Simulation summary

compound, symmetry, system, functional, remark, net magnetic moment [μB/atom]
GaFe, "P4/mmm, #123", lattice parameters set to PtFe values, LDA, -, 0.0
CrGa2S4, P-3m1, -, r2SCAN+rVV10, -, 0.6
Fe4CoPt3B4, Amm2, -, r2SCAN, -, 1.0
CrMo2C2, R-3m, -, r2SCAN+rVV10, -, 0.4
Ba2LaRuO6, "R-3, #148", +0.8% uniaxial strain parallel to [1-100], TASK, -, 0.3
Sr3Cu2Fe2O5S2, "I4/mmm, #139", -, PBEsol, -, 0.5
CrNbF6, "P4/mmm, #123", ferromagnetic configuration, PBEsol, -, 0.2
PuIn2, "Cmmm, #65", -, r2SCAN, not the ground state; doubtful: it relaxed to a cell whose proportions differ from the given one's by over 8%, 0.0